DFT results

[hybrid DFT (HSE06)] Ti5VAu2 [P-4m2]: E_f = -0.31 eV atom⁻¹
[r2SCAN+rVV10] AsNbO4 [I41/a]: E_f = -1.96 eV atom⁻¹